DFT results

We ran SevenNet-l3i5 (machine-learned potential) on Nb5TaGe4 (P4/m) and found that its volume is 17.0 Å³ per atom.
When IrNiSi (F-43m) is calculated with BLYP (remark: doubtful: it includes the strain energy of another functional's geometry), the formation energy is -0.45 eV per atom.
We ran HSE06 hybrid DFT on Rh2AgSn4 (R-3m) and found that its calculated band gap is 0.00 eV.
We ran mBJ on BeGeP2 (Fdd2) and found that its onset of strong absorption (10 per μm) is 3.291 eV, its reflectance at 589 nm is 27.44 %, its refractive index at 589 nm is 3.200, its extinction coefficient at 589 nm is 0.000, its refractive index at 193 nm is 1.948 and its extinction coefficient at 193 nm is 2.934.
We ran BLYP on a neutral Cd-site vacancy (VCd) (site 1 of 4) in Cd4Hg2S3Te3 (P1) (24-atom cell, from the pure elements) (remark: doubtful) and found that its formation energy is 2.50 eV.
We ran rVV10 on a two-dimensional (2D) nanosheet of PuBr3-type neodymium bromide (1 layer) (remark: doubtful) and found that its electron effective mass is 3.08 electron masses.
When the (001) surface plane of Pb2SO4F2 (C2/c) (4.1 Å film) is calculated with HSE06 hybrid DFT, the calculated band gap is 5.88 eV.
We ran WC on a sheet of BiSbTe3 and found that its electron affinity is 4.49 eV.
We ran HSE06 hybrid DFT on a neutral Pd-site vacancy (VPd) in Ir2PdZn4 (I4/mmm) (28-atom cell) and found that its density of states within about 0.4 eV of the Fermi level is 0.204 states/eV per atom.
We ran DFT (PBEsol) on the (100) surface plane of IrCo7Ni2 (C2/m) (12.5 Å film) and found that its surface energy is 2.90 J/m².
We ran r2SCAN meta-GGA on Au substituting for Si (AuSi) in Hf3Si2 (P4/mbm) (1 in 12) and found that its lattice constant a is 7.036 Å, its lattice constant c is 3.656 Å, its mean distance from the doped site to its 9 nearest neighbours is 2.799 Å and its change in volume per atom is 1.168 %.
We ran SevenNet-0 (machine-learned potential) on Co4Se3S5 (R3) and found that its formation energy is -0.30 eV per atom.
When P substituting for Si (PSi) (site 5 of 7) in GeSi15 (R3) (1 in 30) is calculated with DFT (PBEsol), the density of states within about 0.4 eV of the Fermi level is 0.211 states/eV per atom.
We ran PET-OMat-S (machine-learned potential) on Zn substituting for Al (ZnAl) in ScW2Al4 (I4/mmm) (1 in 16) and found that its substitution energy is 0.43 eV.
When the (10-10) surface plane of Y6PdBi2 (P-62m) (21.7 Å film) is calculated with HSE12s, the calculated band gap is 0.00 eV.
When Pd2Te2SeS (P2_1) is calculated with DFT (PBEsol), the volume is 22.2 Å³ per atom.
When a film with its surfaces parallel to the (101) planes of Nb2Pt (about 12 Å thick, with Ta for the outermost Nb) is calculated with DFT (PBEsol), the density of states within about 0.2 eV of the Fermi level is 1.085 states/eV per atom.
When Ga3Al2N2SbP2 (Cm) is calculated with PET-OMat-S (machine-learned potential), the bulk modulus is 90 GPa.
When Ag substituting for Mg in K2MgC2O6 (R-3m) (1 in 4) is calculated with MS-PBEl (remark: doubtful: the moment doesn't fit the electron count, so bands are partly filled on this k-mesh), the net spin moment of the cell is 0.798 μB and the largest spin moment on one atom is 0.379 μB.
When Ga2AlN2P (P63mc) is calculated with DFT (PBEsol), the density of states within about 0.4 eV of the Fermi level is 0.058 states/eV per atom.
We ran HSE06 hybrid DFT on As substituting for Se (AsSe) (site 2 of 4) in CdZn5S2Se4 (P1) (1 in 8) and found that its calculated widest gap near the Fermi level is 1.975 eV and its calculated gap between filled and empty levels is 0.000 eV.
We ran DFT (PBEsol) on a neutral Ag vacancy (site 1 of 3) in BaAg12 (C2/m) (26-atom cell) and found that its density of states within about 0.4 eV of the Fermi level is 0.284 states/eV per atom.
When the (001) surface plane of BaHfS3 (barium hafnium sulfide) (Pnma) (13.8 Å film) is calculated with SG4, the electron affinity is 4.48 eV.
When HfRu2Si2 (I4/mmm) is calculated with DFT (PBEsol), the density of states within about 0.4 eV of the Fermi level is 0.412 states/eV per atom.